* Sn3NiBa (I4mm): r2SCAN ω_p (E ∥ a) 4.5 eV, c-axis plasma frequency 3.6 eV
* Nb5N6 (P63/mcm): r2SCAN ω_p (E ∥ a) 2.6 eV, c-axis plasma frequency 3.2 eV
* SrLa2Ag3 (P4/mmm): r2SCAN ω_p (E ∥ a) 4.7 eV, c-axis plasma frequency 3.5 eV
* shandite-type Sn2Ni3S2 (R-3m): PBEsol + spin-orbit coupling ω_p (E ∥ a) 3.4 eV, c-axis plasma frequency 2.2 eV
* Ti5As3 (Pnma): PBEsol Drude plasma energy 1.6 eV, ⟨v_F²⟩^(1/2) 0.15 ×10⁶ m/s, N(E_F) for both spins 0.72 per eV per atom, λ 0.61, electron–phonon transport coupling constant λ_tr 0.60, phonon energy at 50% of the integrated transport EPC strength λ_tr 18 meV
* Ni4SmSi (Cmmm): r2SCAN Drude plasma energy 4.4 eV, ⟨v_F²⟩^(1/2) 0.40 ×10⁶ m/s, N(E_F) for both spins 0.62 per eV per atom, λ 0.29, electron–phonon transport coupling constant λ_tr 0.30, phonon energy at 50% of the integrated transport EPC strength λ_tr 19 meV
* RhZrGe (Pnma): r2SCAN Drude plasma energy 3.1 eV, ⟨v_F²⟩^(1/2) 0.32 ×10⁶ m/s, electron–phonon coupling-weighted log-average phonon energy ħω_log 16 meV, Allen–Dynes root-mean-square phonon frequency ω_2 18 meV, product λ⟨ω²⟩ of electron-phonon coupling strength and mean-square phonon energy 190 meV², phonon energy ħω where cumulative λ(ω) reaches λ/2 16 meV
* GaRh3Y2 (R-3m): r2SCAN ω_p (E ∥ a) 3.4 eV, c-axis plasma frequency 4.9 eV
* Ni9Ge2S2 (I-4m2): r2SCAN Drude plasma energy 2.7 eV, ⟨v_F²⟩^(1/2) 0.25 ×10⁶ m/s, electron–phonon coupling-weighted log-average phonon energy ħω_log 18 meV, Allen–Dynes root-mean-square phonon frequency ω_2 22 meV, product λ⟨ω²⟩ of electron-phonon coupling strength and mean-square phonon energy 170 meV², phonon energy ħω where cumulative λ(ω) reaches λ/2 17 meV
* Ru4YB4 (I41/acd): PBEsol Drude plasma energy 2.3 eV, ⟨v_F²⟩^(1/2) 0.16 ×10⁶ m/s, electron–phonon coupling-weighted log-average phonon energy ħω_log 24 meV, Allen–Dynes root-mean-square phonon frequency ω_2 36 meV, product λ⟨ω²⟩ of electron-phonon coupling strength and mean-square phonon energy 880 meV², phonon energy ħω where cumulative λ(ω) reaches λ/2 22 meV
* CaIr2Si2 (I4/mmm): r2SCAN ω_p (E ∥ a) 4.2 eV, c-axis plasma frequency 5.2 eV
* NiAs-type RhBi (P63/mmc): PBEsol + spin-orbit coupling Drude plasma energy 5.7 eV, ⟨v_F²⟩^(1/2) 0.61 ×10⁶ m/s, N(E_F) for both spins 0.68 per eV per atom, λ 0.90, electron–phonon transport coupling constant λ_tr 0.91, phonon energy at 50% of the integrated transport EPC strength λ_tr 7.5 meV
* Al3PdRhNiZr3 (P-6): r2SCAN ω_p (E ∥ a) 1.3 eV, c-axis plasma frequency 4.8 eV
* Cu2CaSi2 (I4/mmm): r2SCAN Drude plasma energy 6.0 eV, ⟨v_F²⟩^(1/2) 0.87 ×10⁶ m/s, electron–phonon coupling-weighted log-average phonon energy ħω_log 22 meV, Allen–Dynes root-mean-square phonon frequency ω_2 29 meV, product λ⟨ω²⟩ of electron-phonon coupling strength and mean-square phonon energy 230 meV², phonon energy ħω where cumulative λ(ω) reaches λ/2 23 meV
* Ga2Fe3 (R-3m): PBEsol spin-resolved plasma frequency (majority channel) 2.3 eV, N(E_F) for majority spin 0.16 per eV per atom, λ (majority spin) 0.16, λ_tr (majority spin) 0.17, spin-resolved plasma frequency (minority channel) 1.6 eV, Fermi-level DOS of minority-spin electrons 0.41 per eV per atom
* BaIn2 (Imma): r2SCAN ω_p (E ∥ a) 2.7 eV, b-axis plasma energy 1.8 eV, c-axis plasma frequency 2.0 eV